Formula	System	Method	Remark	Result
(111) surface of aluminum, initially bare, with 3.6 bromine atoms added per square nanometer	recoil ejection of Br from the surface, kick along the outward normal to the Br atom, which has 1 Br-Al bond to the surface and is outermost, 0.83 nm² cell at 0 K	r2SCAN	this method missed its lab check on differences between elements' cohesive energies	energy to remove a neutral Br atom to infinity without relaxation 3.06 eV
rearranged form of amorphous HfO2 with F, then modified (added HF: 1.7 per nm²)	recoil ejection of HfF from the surface, kick along the outward normal to the group HfF as a whole, which has 4 Hf-F and 1 Hf-O bonds to the surface and whose Hf lies 1.84 Å below the highest atom, 1.19 nm² cell at 0 K	r2SCAN	not checked against measurements; a learned potential made the glass	unrelaxed removal energy of neutral HfF (all atoms fixed) 20.30 eV
initially bare Cu(111), then modified (added I: 4.6 per nm²)	recoil ejection of I from the surface, kick along the outward normal to the I atom, which has 3 I-Cu bonds to the surface and is outermost, 0.66 nm² cell at 0 K	r²SCAN+rVV10 on r²SCAN geometries	the same calculation in r2SCAN missed its lab check on differences between elements' cohesive energies	energy to remove a neutral I atom to infinity without relaxation 3.14 eV